{"formula": "AuRh2Hf2", "sg": "P4/mbm", "case": "(101) facet, 10.3 Å thick film", "xc": "optB88-vdW", "remark": "doubtful", "density of states N(E) averaged over approximately E_F ± 0.2 eV [states/eV per atom]": 0.634}
{"formula": "Al2Mo2Ti", "case": "slab cut parallel to the (100) plane, thickness ≈ 10 Å, indices referred to the ordered cell, Pt substituted for the outermost Al", "xc": "HISS", "density of states N(E) averaged over approximately E_F ± 0.2 eV [states/eV per atom]": 0.526}
{"formula": "SnRu2Mg2", "sg": "P4/mbm", "case": "(100) facet, 13.2 Å thick film", "xc": "r2SCAN", "density of states N(E) averaged over approximately E_F ± 0.2 eV [states/eV per atom]": 0.850}
{"formula": "Mo2VTi2", "sg": "R-3m", "case": "(0001) facet, 13.5 Å thick film", "xc": "HSEsol", "density of states N(E) averaged over approximately E_F ± 0.2 eV [states/eV per atom]": 0.826}
{"formula": "InNb4C2Se", "sg": "P-6m2", "case": "(11-20) facet, 4.8 Å thick film", "xc": "r2SCAN", "density of states N(E) averaged over approximately E_F ± 0.2 eV [states/eV per atom]": 0.462}
{"formula": "Mo4V", "sg": "C2/m", "case": "(001) facet, 8.0 Å thick film", "xc": "WC", "density of states N(E) averaged over approximately E_F ± 0.2 eV [states/eV per atom]": 0.843}
{"formula": "W2IrRh", "sg": "I4/mmm", "case": "(100) surface, 5.8 Å film", "xc": "PBEsol", "density of states N(E) averaged over approximately E_F ± 0.2 eV [states/eV per atom]": 0.981}
{"formula": "HfNb2Si2", "sg": "P4/mbm", "case": "(100) surface, 6.8 Å film", "xc": "MS0", "density of states N(E) averaged over approximately E_F ± 0.2 eV [states/eV per atom]": 0.988}
{"formula": "CuNiTa", "sg": "P-6m2", "case": "(11-20) facet, 6.2 Å thick film", "xc": "WC", "density of states N(E) averaged over approximately E_F ± 0.2 eV [states/eV per atom]": 1.116}
{"formula": "AlMoTi2", "sg": "P4/mmm", "case": "(110) facet, 9.1 Å thick film", "xc": "PBEsol", "density of states N(E) averaged over approximately E_F ± 0.2 eV [states/eV per atom]": 1.065}
{"formula": "Rh6Mg5Si", "sg": "Cmmm", "case": "(010) facet, 12.9 Å thick film", "xc": "PBEsol", "remark": "doubtful", "density of states N(E) averaged over approximately E_F ± 0.2 eV [states/eV per atom]": 0.597}
{"formula": "V2Ti2HfN5", "sg": "I4/mmm", "xc": "HSE06", "density of states N(E) averaged over approximately E_F ± 0.2 eV [states/eV per atom]": 0.423}
{"formula": "Zr2Ni2In", "sg": "Cmmm", "xc": "HSE06", "density of states N(E) averaged over approximately E_F ± 0.2 eV [states/eV per atom]": 0.495}
{"formula": "Au3Mn", "case": "slab cut parallel to the (0001) plane, thickness t ≈ 9 Å", "xc": "PBEsol", "remark": "not the ground state; doubtful", "density of states N(E) averaged over approximately E_F ± 0.2 eV [states/eV per atom]": 0.574, "spin polarization ratio near the Fermi energy [%]": -24.64}
{"formula": "Y5Te", "case": "(110) film, about 13 Å thick, with Lu for the outermost Y", "xc": "LDA", "density of states N(E) averaged over approximately E_F ± 0.2 eV [states/eV per atom]": 1.414}
{"formula": "AlGa2Pd4Sc", "sg": "R-3m", "case": "(10-10) facet, 5.1 Å thick film", "xc": "HSE12", "density of states N(E) averaged over approximately E_F ± 0.2 eV [states/eV per atom]": 0.265}